DFT results

compound	symmetry	case	method	result
ordered BBr0.5I2.5	Pm	-	HSE06+BSE	exciton binding energy (lowest direct state) 2.228 eV; lowest optically allowed excitonic transition energy 2.859 eV
Cd2Zr3O8	C2/m	-1.6% uniaxial strain along [001]	HSE06+BSE	index of refraction n at a wavelength of 589 nm accounting for electron-hole attraction 2.176